With r2SCAN, we obtain for Ba2Au3In4Ge (P-4m2) a nearest neighbours (Au–In) of 2.74 Å, a nearest neighbours (In–Ge) of 2.81 Å and a nearest neighbours (Ba–Au) of 3.65 Å.
With r2SCAN, we obtain for Sc6Rh5In (Immm) a nearest neighbours (Sc–Rh) of 2.77 Å and a nearest neighbours (Sc–In) of 2.89 Å.
With r²SCAN+rVV10, we obtain for Mn₃Rh₂Te₈ (C2/m) a nearest neighbours (Rh–Te) of 2.65 Å and a nearest neighbours (Mn–Te) of 2.72 Å.
With r²SCAN+rVV10, we obtain for Na₂LiTlCl₆ (R3) a nearest neighbours (Li–Cl) of 2.48 Å, a nearest neighbours (Tl–Cl) of 2.57 Å and a nearest neighbours (Na–Cl) of 2.73 Å.
Calculations on CrCo₂ (Cmcm) with r2SCAN yield a nearest neighbours (Co–Co) of 2.48 Å and a nearest neighbours (Cr–Co) of 2.51 Å.
Calculations on Pd₉ZnSb₂ (P4/mmm) with r2SCAN yield a nearest neighbours (Pd–Pd) of 2.75 Å, a nearest neighbours (Pd–Zn) of 2.75 Å and a nearest neighbours (Pd–Sb) of 2.76 Å.
With r²SCAN+rVV10, we obtain for Ag₂Cu₂Cl₇ (C2/m) a nearest neighbours (Cu–Cl) of 2.27 Å and a nearest neighbours (Ag–Cl) of 2.49 Å.
Calculations on Au₂AgGe (Fm3̄m) with r2SCAN yield a nearest neighbours (Au–Ag) of 2.85 Å and a nearest neighbours (Au–Ge) of 2.85 Å.
With r2SCAN, we obtain for ScPdPtCu (F4̄3m) a nearest neighbours (Pd–Cu) of 2.71 Å, a nearest neighbours (Sc–Pd) of 2.71 Å and a nearest neighbours (Sc–Pt) of 2.71 Å.
Calculations on Mg₂Ti (P3̄m1) with r2SCAN yield a nearest neighbours (Ti–Ti) of 2.79 Å, a nearest neighbours (Mg–Mg) of 3.07 Å and a nearest neighbours (Mg–Ti) of 3.07 Å.
With r2SCAN, we obtain for Pd4Bi (Imma) a nearest neighbours (Pd–Pd) of 2.67 Å and a nearest neighbours (Pd–Bi) of 2.81 Å.
Calculations on ZrCuIn (F-43m) with r2SCAN yield a nearest neighbours (Cu–In) of 2.69 Å and a nearest neighbours (Zr–Cu) of 2.69 Å.
With r²SCAN+U+rVV10, we obtain for CrF₅ (C2/c) a nearest neighbours (Cr–F) of 1.72 Å.
With r²SCAN+rVV10, we obtain for La₆SnAs₂Se₃ (C2/m) a nearest neighbours (La–As) of 3.03 Å, a nearest neighbours (La–Se) of 3.07 Å and a nearest neighbours (La–Sn) of 3.14 Å.
Calculations on InSb3 (Amm2) with r²SCAN+rVV10 yield a nearest neighbours (Sb–Sb) of 2.83 Å and a nearest neighbours (In–Sb) of 2.90 Å.
Calculations on PtSbTe (Pmn2₁) with r²SCAN+rVV10 yield a nearest neighbours (Pt–Sb) of 2.66 Å and a nearest neighbours (Pt–Te) of 2.72 Å.
With r2SCAN, we obtain for Zr₂MnSi₂ (C2/m) a nearest neighbours (Mn–Si) of 2.35 Å, a nearest neighbours (Si–Si) of 2.39 Å and a nearest neighbours (Zr–Si) of 2.74 Å.
With r2SCAN, we obtain for V₄MnRh₅ (P4/mmm) a nearest neighbours (V–Rh) of 2.57 Å and a nearest neighbours (Mn–Rh) of 2.71 Å.
Calculations on Tl₃Th₂PuTe₆ (C2/m) with r²SCAN+rVV10 yield a nearest neighbours (Th–Te) of 3.16 Å, a nearest neighbours (Pu–Te) of 3.19 Å and a nearest neighbours (Tl–Te) of 3.42 Å.
Calculations on K₃Tm₂BiTe₆ (C2/m) with r²SCAN+rVV10 yield a nearest neighbours (Tm–Te) of 3.06 Å, a nearest neighbours (Bi–Te) of 3.13 Å and a nearest neighbours (K–Te) of 3.44 Å.
Calculations on C12H6N2S3 (P-1) with r²SCAN+rVV10 yield a nearest neighbours (C–H) of 1.08 Å, a nearest neighbours (C–N) of 1.31 Å, a nearest neighbours (C–C) of 1.37 Å and a nearest neighbours (C–S) of 1.71 Å.
With r²SCAN+rVV10, we obtain for EuGeS₃ (P1̄) a nearest neighbours (Ge–S) of 2.17 Å and a nearest neighbours (Eu–S) of 2.87 Å.
With r²SCAN+rVV10, we obtain for Tl₃Sb₂AsTe₆ (C2/m) a nearest neighbours (As–Te) of 2.93 Å, a nearest neighbours (Sb–Te) of 3.07 Å and a nearest neighbours (Tl–Te) of 3.33 Å.
With r2SCAN, we obtain for BaSr4Pd (C2/c) a nearest neighbours (Sr–Pd) of 3.04 Å and a nearest neighbours (Ba–Sr) of 4.34 Å.
With r2SCAN, we obtain for YAu₂Zn₆ (P4/mmm) a nearest neighbours (Au–Zn) of 2.64 Å, a nearest neighbours (Zn–Zn) of 2.71 Å and a nearest neighbours (Y–Au) of 3.08 Å.
With r2SCAN, we obtain for Be₂SnAs₃ (Cc) a nearest neighbours (Be–As) of 2.26 Å and a nearest neighbours (Sn–As) of 2.59 Å.
With r2SCAN, we obtain for Li₃Sc₂AlS₆ (C2/m) a nearest neighbours (Al–S) of 2.44 Å, a nearest neighbours (Sc–S) of 2.57 Å and a nearest neighbours (Li–S) of 2.59 Å.
Calculations on Ba₃CeTiS₆ (R3̄c) with r²SCAN+rVV10 yield a nearest neighbours (Ti–S) of 2.53 Å, a nearest neighbours (Ce–S) of 2.83 Å and a nearest neighbours (Ba–S) of 3.17 Å.
With r²SCAN+rVV10, we obtain for Pb₉As₄S₁₅ (R3m) a nearest neighbours (As–S) of 2.25 Å and a nearest neighbours (Pb–S) of 2.79 Å.
With r2SCAN, we obtain for NaVIO6 (P312) a nearest neighbours (I–O) of 1.90 Å, a nearest neighbours (V–O) of 1.93 Å and a nearest neighbours (Na–O) of 2.47 Å.
Calculations on LiPdCrO₄ (Imma) with r²SCAN+U yield a nearest neighbours (Li–O) of 1.96 Å, a nearest neighbours (Cr–O) of 1.98 Å and a nearest neighbours (Pd–O) of 2.01 Å.
With r2SCAN, we obtain for Ta₆Nb₅ (C2/m) a nearest neighbours (Nb–Nb) of 2.80 Å, a nearest neighbours (Ta–Nb) of 2.83 Å and a nearest neighbours (Ta–Ta) of 2.83 Å.